Simulation summary

HSE06 on r²SCAN geometries run on amorphous indium gallium zinc oxide with an atomic ratio of In:Ga:Zn = 2:3:1, O atom (bonded to 2 Ga and 1 Zn; 2.57 Å from the defect) at an O vacancy holding one H (charge -1; as H on metal; the missing O was bonded to 1 In, 2 Ga and 1 Zn; nearest metals Zn at 1.5 Å, Ga at 1.8 Å, Ga at 2.1 Å, Zn at 2.6 Å and In at 3.6 Å) (remark: such values missed their lab check; a learned potential made the glass; metals trap two of the electrons, and in HSE06 such forms are almost never as stable as charge +1; the sign means little, as η is near 1) finished: ¹⁷O QCC (C_Q) = -3.32 MHz
harmonic transition-state theory on r²SCAN+rVV10//rev-vdW-DF2 run on the reaction CN* → C* + N* on Al/Sc-terminated Al3Sc(111) (remark: the same calculation in rev-vdW-DF2 missed its lab check on barriers; the surface itself rearranges) finished: log10 kf(200 °C) in s⁻¹ = 4.6, log10 kf(300 °C) in s⁻¹ = 6.1, log10 kf(400 °C) in s⁻¹ = 7.2
r²SCAN ΔSCF on r²SCAN+rVV10 geometries run on hydroxylated wurtzite ZnO(0001), with 5.6 bridging OH per nm², O atom (in C2H5O3Zn; bonded to 2 O) of the adsorbed product of the step O-ZnEt* + O3 → O-Zn(CH2CH2-OOOH)* (earlier: ZnEt2 binds at O-H and loses Et as C2H6), coverage 0.92 per nm² (remark: its lab check passed, but had no case like this; the slab has an unscreened polarization field; the slab's own field lowers the top's lines by roughly 0.2 eV against the substrate's; the product may have lower forms; less sure, as electrons probably drifted into a level that the hole pulls down) finished: O 1s XPS peak position on a binding-energy scale zeroed at the adsorbate-free surface's vacuum level and calibrated with one measured line = 538.02 eV, O 1s core-level shift with respect to the substrate line = 4.75 eV
r²SCAN + Landauer transport run on Mn at the Σ5 (210)[001] symmetric tilt grain boundary in fcc Rh, substituting for Rh, 6.19 solute atoms per nm² (remark: this method missed its lab check on pure metals' clean boundaries; what a magnetic solute adds depends strongly on the functional; may not be converged) finished: solute-induced increase in specific grain boundary resistance = 0.242 fΩ m², resistance-area product = 0.550 fΩ m², 1 − T̄ (T̄ = mean electron transmission probability) = 56.5 %, ballistic Landauer conductance per unit area = 1.026 ×10¹⁵ S/m²